First-principles data

Task: estimate the RPBE//rev-vdW-DF2 result for adsorbed MoO2Br2 on the silicon-terminated (110) surface of Mo3Si already bearing 7.4 CH3 per square nanometer (surface cell area 1.35 nm²) (remark: the same calculation in rev-vdW-DF2 missed its lab check on clean surfaces; the surface itself rearranges; the layer rearranges into a higher form than its reference, and a lower one may exist; the layer has a lower arrangement that the search missed).
Answer: adsorption energy (negative values indicate binding) 2.62 eV

Q: What does harmonic transition-state theory on RPBE//rev-vdW-DF2 give for bond cleavage in HCOOH* to yield HCOO* and H* on Ir(111) with an acetylacetonate adlayer of 3.1 ligands nm⁻² (1.61 nm² cell, acac: acetylacetonate) (remark: the layer rearranges into a lower form than its reference; the layer has a lower arrangement that the search missed; counts from the reactant's rearranged layer; the top may be too high, as its layer is in a higher form than the reactant's; the search may have missed a lower arrangement of the layer)?
A: The log10 of the forward rate constant in s⁻¹ at 200 °C is -8.4, the log10 of the forward rate constant in s⁻¹ at 300 °C is -4.9 and the log10 of the forward rate constant in s⁻¹ at 400 °C is -2.4.

Q: What does ωB97M-V/SMD//B3LYP-D4 give for the oxidation of the Zn–Te bond in the ZnTe cluster model Zn(OH)(H2O)2-TeH by Br2 in aqueous solution (1 M etchant, +3 explicit H2O, multi-step oxidation) (remark: this method missed its lab check; the vibrations don't confirm a saddle; includes the metal's uptake of water; the metal may hold too few waters)?
A: The electronic energy of the fourth transition state relative to the separated reactants (Zn-Br forms and Zn-Te breaks) is -234.2 kJ/mol.

Q: What does r2SCAN meta-GGA give for In diffusion by exchange with a vacancy in nickel silicide Ni2Si (Pnma, #62) (substitutional on the Ni site, paired with a Ni vacancy, b < a < c setting, chemical potentials limited by the elemental phases or spontaneous vacancy formation, competing compounds neglected) (remark: this method missed its lab check; diffusion in real samples may be far faster)?
A: The Ni-rich activation energy for diffusion via equilibrium vacancies is 2.19 eV and the Si-rich activation energy for diffusion via equilibrium vacancies is 1.40 eV.

Task: estimate the PBEsol on HSE06 geometries result for the point defect Tc_Zr in baddeleyite (O2Zr) (charge -1, spin 1, about C1 symmetry, nucleus: O with 3 Zr at 2.09 to 2.16 Å, 2.71 Å from the atom with the most spin).
Answer: Fermi contact hyperfine coupling a_iso of ¹⁷O -13.5 MHz, uniaxial hyperfine constant b of the oxygen-17 nucleus (A∥ = a + 2b) -2.91 MHz, ¹⁷O quadrupolar coupling constant CQ 1.13 MHz and local spin population from Voronoi analysis 0.048 electrons

Task: estimate the ωB97X-D3(BJ) result for gaseous Hf(NMe2)3(O2CH)⁺ (doublet, cation of: tris(dimethylamido)(formato)hafnium).
Answer: smallest angle between Hf–N and Hf–O bonds at the same Hf atom 83 degrees, maximum N–Hf–O valence angle 143 degrees and angle O-Hf-O 59 degrees

Q: What does r2SCAN meta-GGA give for an O atom (bonded to 1 In and 2 Ga; 2.82 Å from the defect) at an O vacancy with one H 3.4 Å away (charge -1; as H on metal; the missing O was bonded to 2 In, 1 Ga and 1 Zn; the metals nearest to the vacant site are In at 1.5 Å, In at 1.8 Å, In at 2.6 Å, In at 2.8 Å and Ga at 3.4 Å) in amorphous In-Ga-Zn oxide (In:Ga:Zn = 2:3:1) (remark: not checked against measurements; a learned potential made the glass; metals trap two of the electrons, and in HSE06 such forms are almost never as stable as charge +1; without the cell's charged background, about 0.2 eV higher per unit of positive charge; with the core hole its sign may differ)?
A: The O 1s binding energy shift in the initial-state approximation, relative to the O mean in the pristine film is 0.08 eV and the initial-state O 1s core-level binding energy shift relative to the same atom in the defect-free structure is 0.12 eV.

Task: estimate the transition-state theory on r²SCAN+rVV10 result for a single Co adatom at an A step (with a square microfacet) of Re(0001) (remark: this method missed its lab check on barriers; functionals disagree on its spin; the prefactor is assumed, and may be tenfold off).
Answer: push-out rate per path for descending the step at 25 °C 1400 s⁻¹, push-out rate per path for descending the step at 100 °C 110000 s⁻¹, push-out rate per path for descending the step at 250 °C 1.5e+07 s⁻¹ and push-out rate per path for descending the step at 400 °C 2.2e+08 s⁻¹

Q: What does r2SCAN meta-GGA give for near-interface V_Al, SiO2 on the polar faces of Al0.25Ga0.75N (3.1 Å into the Al0.25Ga0.75N from interface 1, the metal face, (0001), of Al0.25Ga0.75N against SiO2, at a site bonded to 4 N, Fermi level at the VBM of Al0.25Ga0.75N, against fcc Al) (remark: one site in one model; includes a wider rearrangement of the stack; not converged with the cell's size; not checked against measurements)?
A: The defect formation energy in charge state -3 is 12.61 eV.

Task: estimate the transition-state theory on HSE06-D3(BJ)//r²SCAN+rVV10 result for the reaction O-VO(OiPr)2* + H → O-VO(OiPr)(OCMe2)* + H2 (hydrogen abstraction by a radical; following O-H* + VO(OiPr)3 → O-VO(OiPr)2* + iPrOH; the grafted V is bonded to one O of the surface) on silanol-terminated SiO2(101) in the α-cristobalite structure, αOH = 4.9 OH/nm² (single silanols only) (1.63 nm² surface cell) (remark: not checked against measurements).
Answer: log₁₀ of the rate of crossing the barrier from the gas, per free site, in s⁻¹, at p = 1 Torr and T = 100 °C 4.9, log₁₀ of the rate of crossing the barrier from the gas, per free site, in s⁻¹, at p = 1 Torr and T = 200 °C 5.1, log₁₀ of the rate of crossing the barrier from the gas, per free site, in s⁻¹, at p = 1 Torr and T = 300 °C 5.2 and log₁₀ of the rate of crossing the barrier from the gas, per free site, in s⁻¹, at p = 1 Torr and T = 400 °C 5.2

Q: What does PW6B95-D3(BJ)//ωB97X-D3(BJ) give for the reactant complex of the gas-phase protolysis Ga(C2H5)2(CH3O) + CH3OH → Ga(C2H5)(CH3O)2 + C2H6 (singlet) (remark: not checked against measurements)?
A: The H(298 K) − ΣH(free reactants, 298 K) is -55.2 kJ/mol.

Task: estimate the binary-encounter-Bethe (BEB) theory on G0W0 levels//ωB97X-D3(BJ) result for gaseous MoBr2(CO)3 (name: dibromotricarbonylmolybdenum) (remark: not checked against measurements; a ground state's spin is unsure).
Answer: peak total electron-impact ionisation cross-section 22.4 Å² and electron kinetic energy at the ionisation cross-section peak (E_peak) 74 eV

Q: What does rev-vdW-DF2 give for a bilayer of WSSe (S-W-Se from the bottom) on WSSe (Se-W-S from the bottom) in AbA AbA stacking (under a vertical pressure of 2 GPa, sites lettered from the bottom, anions in capitals) (remark: not checked against measurements; sensitive to the choice of valence shells)?
A: The energy (enthalpy) difference with respect to the AbA BcB configuration is 142.94 meV per unit cell and the d_int (distance between the layers' facing atomic planes) is 3.402 angstrom.

Q: What does r2SCAN meta-GGA give for the defect pair of copper and off-center fluorine, each replacing one molybdenum atom, in Mo (Im-3m, #229) (supercell of 108 sites, pair distance 3.72 Å, ideal sites 4.46 Å apart, 3 shared host neighbours, F with 5 neighbouring Mo)?
A: The change in relaxation volume upon pair formation is 0.1 Å^3, the max. displacement of a matrix atom is 0.10 angstrom, the partial charge on copper from Bader analysis is -0.38 e, the minimum Cu-Mo distance is 2.74 angstrom, the off-centre shift of copper relative to its lattice site is 0.02 angstrom and the partial charge on fluorine from Bader analysis is -0.79 e.

Task: estimate the rev-vdW-DF2 result for I on ethylbenzene-precovered Ru(0001) (1.3 molecules nm⁻²) (1.59 nm² cell, PhEt: ethylbenzene).
Answer: smallest bond length between I of the adsorbate and Ru of the surface 2.72 angstrom

Q: What does rev-vdW-DF2 give for Al(C2H5)I adsorbed on Al/Cu-terminated θ-CuAl2(101)?
A: The Al-I bond length of the adsorbed species is 2.67 angstrom.

Q: What does ωB97M-V//ωB97X-D3(BJ) give for the gas-phase dissociation NbCl4(NEtMe)⁺ → NbCl4 + NEtMe⁺ (rearranged) (remark: not checked against measurements; the ion is at best metastable)?
A: The 0 K dissociation energy is -0.86 eV.

Task: estimate the LAK on r²SCAN geometries result for an O atom (neighbours Ga at 1.87 Å (which has 4 O), Ga at 1.93 Å (6 O), Ga at 1.94 Å (3 O); 2.72 Å from the defect) at an O vacancy with one H 3.0 Å away (charge -1; as H on metal; the missing O was bonded to 3 Ga; the metals nearest to the vacant site are Ga at 1.5 Å, Ga at 1.8 Å, Ga at 2.3 Å, Ga at 3.2 Å and Ga at 3.5 Å) in amorphous form of Ga2O3 (remark: such values missed their lab check; a learned potential made the glass; metals trap two of the electrons).
Answer: oxygen-17 quadrupolar coupling C_Q 6.07 MHz and asymmetry ηQ of the quadrupole coupling tensor 0.27

Task: estimate the rev-vdW-DF2 result for cyclo[CH(SiI3)CHCHCHCH] on the Si-terminated (021) surface of ZrSi2 (c < a < b setting).
Answer: adsorption-induced change in zero-point energy -0.01 eV, net Bader charge of the adsorbate -1.18 e, work function shift on adsorption at 1 adsorbate per 0.92 nm² -0.52 eV and highest adsorbate normal-mode frequency (harmonic approximation) 3016 cm⁻¹

Q: What does r²SCAN on HSE06 geometries give for the Al_Sn–Ga_Sn pair in rutile O2Sn (charge -1, spin 1/2, about Cs symmetry, nucleus: Sn with 6 O at 2.06 to 2.10 Å, 3.69 Å from the atom with the most spin)?
A: The local spin population from Voronoi analysis is -0.001 electrons.

Q: What does DD-PBE0 on HSE06 geometries give for the C_Al–Mg_Al pair in sapphire (Al2O3) (charge +3, spin 3/2, about C1 symmetry, nucleus: O with 3 Al at 1.88 to 2.02 Å, with the most spin) (remark: the ground state is unsure)?
A: The Fermi contact hyperfine coupling a_iso of ¹⁷O is -21.0 MHz, the uniaxial hyperfine constant b of the oxygen-17 nucleus (A∥ = a + 2b) is -41.5 MHz, the ¹⁷O quadrupolar coupling constant CQ is -12.9 MHz and the local spin population from Voronoi analysis is 0.815 electrons.

Q: What does r²SCAN+rVV10 give for the ligand transfer F* + Ga(CH3)3 → CH3* + GaF(CH3)2, which hands CH3 to a top Al atom (originally bonded to 6 F) on α-AlF3(01-12) at its sixfold site (1.92 nm² cell) (remark: the saddle may be that of another motion)?
A: The Bader atomic charge of the reacting aluminum atom in the transition-state structure is 2.66 e, the Bader atomic charge of the reacting fluorine atom in the transition-state structure is -0.88 e, the Bader atomic charge of the reacting gallium atom in the transition-state structure is 1.34 e and the Bader atomic charge of the reacting carbon atom in the transition-state structure is -0.42 e.

Q: What does r2SCAN meta-GGA give for the point defect Ti_Y in cubic O3Y2 (Y sublattice position coordinated by 6 O atoms, mean separation 2.28 Å, total spin magnetization 1 μB (charge state 0), 2 μB (charge state -1)) (remark: the host also self-traps holes; such values missed their lab check)?
A: The PL band width W(0 K) for hole capture by the -1 state is 0.60 eV.

Task: estimate the DFT (PBEsol) result for HfO2 with the monoclinic P21/c structure and dual cation substitution by Sr (6.25%) and W (6.25%) (relaxed lattice parameters and positions (zero stress), one Hf28Sr2W2O64 SQS, no configurational averaging).
Answer: direction-averaged clamped-strain static permittivity 20.3, minimum principal static dielectric constant (clamped, constant strain) 16.5, intermediate principal static dielectric constant (strain-clamped) 21.3 and largest principal static dielectric constant at fixed strain 23.0

Task: estimate the ωB97X-D3(BJ) result for gaseous PdH(hfac) (name: (hexafluoroacetylacetonato)hydridopalladium).
Answer: stockholder (Hirshfeld) charge on Pd 0.57 e, q_Hirshfeld(terminal H on central Pd) -0.10 e and Hirshfeld charge on the hexafluoroacetylacetonate (hfac) ligand -0.47 e

Q: What does HSE06 on r²SCAN geometries give for substitutional Ru on the Si site at the Lomer dislocation core in Si (Fd-3m, #227) (Burgers vector 1/2⟨110⟩, line along ⟨110⟩, glide plane (001), core structure: 5/7 ring, one defect per 15.4 Å of line) (remark: not checked against measurements; the crystal between the cell's cores is strongly sheared)?
A: The most stable charge state at the dislocation core with the Fermi level at mid-gap is 0.00 e, the thermodynamically stable defect charge state in bulk, midgap Fermi level is 0.00 e, the charge transition level ε(0/-1) at the dislocation core, relative to the bulk VBM is 0.68 eV and the charge transition level ε(-1/-2) at the dislocation core, relative to the bulk VBM is 0.89 eV.

Task: estimate the TASK result for C_i near the interface of nitrided SiO2 with polar-face 4H-SiC (1.8 Å into the amorphous SiO2 from interface 1, the Si face, (0001), of 4H-SiC against nitrided SiO2, bonded to 1 C + 1 H at charge +2, bonded to 1 C + 2 Si at charge -2) (remark: one site in one model; a metastable level in HSE06; its rebonding leaves an atom further out short of a bond; the defect moves or rebonds away from this site; not converged with the cell's size; the same calculation in HSE06 missed its lab check).
Answer: Fermi level above the 4H-SiC VBM at which charge states +2 and +1 have equal formation energy 0.48 eV

Task: estimate the TASK result for an In vacancy near the interface of pseudomorphic In0.5Ga0.5As on InP(001) (0.8 Å into InP from interface 1, local environment 2 As + 2 P) (remark: one site in one model; the same calculation in HSE06 missed its lab check).
Answer: -2/-3 trap level above the In0.5Ga0.5As valence band edge 0.56 eV

Task: estimate the r²SCAN+rVV10 result for an isolated Ru adatom on Pt(111) covered with 0.25 ML of C (remark: not checked against measurements; the search for paths was incomplete; a lower route may have been missed; the program warned about an electronic state; the added element's arrangement is assumed).
Answer: hopping barrier along the easiest diffusion direction 1.207 eV

Task: estimate the HSE06 hybrid DFT result for substitutional Zr on the Mo site with an adjacent H adatom in freestanding single-layer 2H-MoSe2 (remark: the same atoms are lower as another defect; such sites, shapes and spins missed their lab check).
Answer: shortest H–Se interatomic distance at charge -1 1.59 angstrom and Bader (QTAIM) charge of the H atom, q = -1 -0.08 e

Q: What does PBE0-D3(BJ)//ωB97X-D3(BJ) give for the gas-phase dissociative electron attachment e⁻ + TaCl3(OiPr)2 → TaCl2(OiPr)2 + Cl⁻ (remark: not checked against measurements)?
A: The thermochemical threshold Eth(0 K) is 0.68 eV.

Q: What does r²SCAN ΔSCF on r²SCAN+rVV10 geometries give for an N atom (in C6H18N3Sn; bonded to 2 C and Sn, and to Cu of the surface) of reacted Sn(NMe2)4 (split into C6H18N3Sn (on Cu) and C2H6N (on Cu)) on pristine Cu(111) (θ = 0.67 nm⁻²) (remark: its lab check passed, but had no case like this; other products may be lower)?
A: The EB(N 1s) (EF = 0, calibrated to one experimental line) is 397.90 eV.